DFT results

Crystal  Symmetry  Case  Functional  Remark  Result
Cu3TaSe3S  R3m  at 600 K  r²SCAN  -  lattice component of thermal conductivity (κl) 2.4 W/(m K); κL (isotopically pure) 2.4 W/(m K); κL at 100 nm grain size 1.5 W/(m K); lattice thermal diffusivity 1.3 mm²/s; heat capacity at constant volume (Cv) 1.83 MJ/(m³ K); Cv-weighted anharmonic phonon linewidth as % of frequency 5.5
orthorhombic Cu₂CdSiSe₂S₂  Fmm2  -  r²SCAN  -  calculated min. direct gap 1.10 eV
Tl4CdV5O15Cl  P4  -  r²SCAN  -  elastic constant C16 1.8 GPa
tetragonal ordered Mg₀.₅Cd₀.₂₅Zn₀.₂₅Se  I4̄2m  -  r2SCAN and r2SCAN+rVV10  signs depend on the cell's orientation  purely electronic Pockels coefficient r63 1.54 pm/V; purely electronic Pockels coefficient r41 1.59 pm/V
cubic Sr₂MnTiO₆  Fm3̄m  -  r2SCAN+U  -  phonon contribution to the Helmholtz free energy (T = 50 K) 62 meV atom⁻¹; phonon contribution to the Helmholtz free energy (T = 100 K) 61 meV atom⁻¹; phonon contribution to the Helmholtz free energy (T = 200 K) 52 meV atom⁻¹; phonon contribution to the Helmholtz free energy (T = 298 K) 35 meV atom⁻¹; phonon contribution to the Helmholtz free energy (T = 600 K) -53 meV atom⁻¹; phonon contribution to the Helmholtz free energy (T = 1000 K) -226 meV atom⁻¹
orthorhombic SrCaZnBi₂  Cmc2₁  -  r2SCAN+rVV10  -  average on-site harmonic force constant for strontium 49 N/m; average on-site harmonic force constant for calcium 70 N/m; average on-site harmonic force constant for zinc 58 N/m; average on-site harmonic force constant for bismuth 85 N/m
trigonal BaAlSiH  P3m1  -  r²SCAN  -  largest linear electro-optic coefficient 8.47 pm/V; largest product of the cubed refractive index and the Pockels coefficient 284 pm/V; maximum n³r/ε with ε along the applied field 15.9 pm/V
monoclinic Ca₂Si₅N₈  Cc  -  r²SCAN  signs depend on the cell's orientation  e11 component of the piezoelectric stress tensor -0.03 C/m2; e12 component of the piezoelectric stress tensor -0.06 C/m2; e13 component of the piezoelectric stress tensor -0.06 C/m2; e15 component of the piezoelectric stress tensor -0.05 C/m2; e24 component of the piezoelectric stress tensor 0.00 C/m2; e26 component of the piezoelectric stress tensor 0.08 C/m2
monoclinic LaMoO₅  P2₁/c  -  r²SCAN  -  calculated E_gap 2.61 eV
CuAl2-type FeGe₂  -  -  r²SCAN  -  average vibrational frequency of the iron atoms 217 cm-1; average vibrational frequency of the germanium atoms 154 cm-1
orthorhombic LiHSeO₃  P2₁2₁2₁  -  r²SCAN  -  calculated min. direct gap 5.13 eV
trigonal LaGeBO₅  P3₁  p-type carriers  HSE06 with spin–orbit coupling  -  900 K Seebeck coefficient when doped to 1e+18 carriers per cubic centimeter 760 uV/K; 900 K Seebeck coefficient when doped to 1e+19 carriers per cubic centimeter 562 uV/K; 900 K Seebeck coefficient when doped to 1e+20 carriers per cubic centimeter 363 uV/K; 900 K Seebeck coefficient when doped to 1e+21 carriers per cubic centimeter 155 uV/K